| crystal | symmetry | functional | result |
|---|---|---|---|
| HfFe4P2 | P42/mnm | DFT (r2SCAN) | Fermi-level density of states 0.56 per eV per atom |
| hexagonal Zr3Nb2Ir3 | P6_3/mcm, #193 | DFT (r2SCAN) | compression modulus 194 GPa |
| orthorhombic Sc6Pd5Bi | Immm, #71 | DFT (r2SCAN) | reflectivity at 450 nm 30 %; reflectivity at 550 nm 33 %; reflectivity at 633 nm 43 %; reflectivity at 650 nm 46 % |
| tetragonal YGa2 | I4_1/amd, #141 | DFT (r2SCAN) | Y 4d partial density of states at the Fermi level per eV per Y atom 0.77; Ga 4s partial density of states at the Fermi level per eV per Ga atom 0.013; Ga 4p partial density of states at the Fermi level per eV per Ga atom 0.24 |
| Fe6BP | C2 | DFT (r2SCAN) | mean atomic volume 10.7 Å^3/atom |
| orthorhombic ScZnInSn | Pmmm, #47 | DFT (r2SCAN) | intraband plasma frequency 6.08 eV; square root of the mean-square Fermi velocity 7.75 ×10⁵ m/s; product of electrical resistivity ρ and carrier mean free path λ 11.4 ×10⁻¹⁶ Ω m²; ωp,min 5.89 eV; Drude plasma energy (maximum over directions) 6.20 eV; ρλ product along the best axis 10.9 ×10⁻¹⁶ Ω m² |
| LaAcTh2As4 | P2/m | r2SCAN+rVV10 | resistivity × MFP, worst axis 22.5 ×10⁻¹⁶ Ω m² |
| rhombohedral Ba2Mg5Zn12 | R-3m, #166 | DFT (r2SCAN) | average Bader volume of Ba 27.0 Å³; average Bader volume of Mg 7.4 Å³; average Bader volume of Zn 23.7 Å³ |
| Rb2(NH3)2C2 | C2/m | DFT (r2SCAN) | enthalpy of formation -0.19 eV per atom |
| monoclinic Gd4Ni6Al23 | C2/m, #12 | DFT (r2SCAN) | average Bader volume of Gd 17.9 Å³; average Bader volume of Ni 28.1 Å³; average Bader volume of Al 12.9 Å³ |
| cubic ScCrF6 | Fm-3m, #225 | r2SCAN+U shifted to the HSE06 gap | n∞ 1.46; electronic contribution to the dielectric constant 2.14; refractive index at a wavelength of 589 nm 1.47; νd 63; direct optical absorption onset E_onset at 1 μm⁻¹ 6.73 eV; calculated blueshift of the absorption onset from the bandgap 1.19 eV |
| Mg2CuAu8 | Immm | DFT (r2SCAN) | lightness in the CIE L*a*b* color space 88; a* (CIELAB colour) 2; CIE b* 10; C* (CIELAB color) 10 |